[DFT-r2SCAN] BaZn(SO4)2 (P-3), at 300 K: a-axis lattice thermal conductivity of a single 100 nm grain = 1.6 W/m·K, lattice thermal conductivity along the b axis within a single 100 nm grain = 1.6 W/m·K, lattice thermal conductivity along the c axis within a single 100 nm grain = 1.2 W/m·K
[DFT-r2SCAN] K6CuSi2O8 (P-1, #2), at 300 K: a-axis lattice thermal conductivity of a single 100 nm grain = 1.0 W/m·K, lattice thermal conductivity along the b axis within a single 100 nm grain = 1.0 W/m·K, lattice thermal conductivity along the c axis within a single 100 nm grain = 1.3 W/m·K
[DFT-r2SCAN] Zn2ScSbO6 (R3, #146), at 600 K: a-axis lattice thermal conductivity of a single 100 nm grain = 2.1 W/m·K, lattice thermal conductivity along the b axis within a single 100 nm grain = 2.1 W/m·K, lattice thermal conductivity along the c axis within a single 100 nm grain = 2.1 W/m·K
[DFT-r2SCAN] lithium aluminum hexafluoride (Li3AlF6) (Pna21, #33), at 300 K: a-axis lattice thermal conductivity of a single 100 nm grain = 1.9 W/m·K, lattice thermal conductivity along the b axis within a single 100 nm grain = 2.3 W/m·K, lattice thermal conductivity along the c axis within a single 100 nm grain = 2.7 W/m·K
[r2SCAN+rVV10] Ba2Zr3S8 (C2/m, #12), at 600 K: a-axis lattice thermal conductivity of a single 100 nm grain = 0.90 W/m·K, lattice thermal conductivity along the b axis within a single 100 nm grain = 1.0 W/m·K, lattice thermal conductivity along the c axis within a single 100 nm grain = 1.3 W/m·K
[r2SCAN+rVV10] LiBa2GaS4 (P21/m, #11), at 300 K: a-axis lattice thermal conductivity of a single 100 nm grain = 0.73 W/m·K, lattice thermal conductivity along the b axis within a single 100 nm grain = 0.83 W/m·K, lattice thermal conductivity along the c axis within a single 100 nm grain = 0.95 W/m·K
[DFT-r2SCAN] Sr2EuCu2GaO7 (Ima2), at 300 K: a-axis lattice thermal conductivity of a single 100 nm grain = 1.7 W/m·K, lattice thermal conductivity along the b axis within a single 100 nm grain = 2.9 W/m·K, lattice thermal conductivity along the c axis within a single 100 nm grain = 3.5 W/m·K
[DFT-r2SCAN] distrontium zinc disilicate (Sr2ZnSi2O7) (P-421m, #113), at 300 K: a-axis lattice thermal conductivity of a single 100 nm grain = 1.8 W/m·K, lattice thermal conductivity along the b axis within a single 100 nm grain = 1.8 W/m·K, lattice thermal conductivity along the c axis within a single 100 nm grain = 1.5 W/m·K